DFT results

| Compound | Space group | Method | Result |
|---|---|---|---|
| Co₂YP₂ | P4/nmm | DFT-r2SCAN | worst-axis resistivity scaling figure of merit ρ0 × λ 30.7 ×10⁻¹⁶ Ω m²; spin polarization of the current 20 % |
| Cs2SnIBr5 | I4mm | r2SCAN+rVV10 | CBM effective mass 0.35 m_0 |